First-principles data

formula & symmetry & functional & computed onset above band gap [eV] & onset of direct absorption at 10 per μm [eV] & direct absorption at 589 nm [per μm] & efficiency of an ideal solar cell 0.5 μm thick by direct absorption [%] \\
\hline
rhombohedral ordered Hf₀.₇₅Zr₀.₂₅S₂ & R3̄m & r2SCAN+rVV10 shifted to the HSE06 gap & 1.02 & 2.82 & 0.21 & 9.8 \\